Calculations on Ba5TaNb3O15 (P3m1) with DFT-PBEsol yield an energy of mixing from Ba5Ta4O15 and Ba5Nb4O15 in the P-3m1 structure of -3.884 meV/atom.